Computed values

When gaseous AsH2(NiPr2)⁺ (doublet, cation of: (diisopropylamino)arsine) is calculated with ωB97X-D3(BJ) (remark: the ion is at best metastable), the As-H distance (center to ligand) is 1.512 Å, the As-N distance is 1.884 Å, the H-As-H angle is 95 degrees and the H-As-N angle is 95 degrees.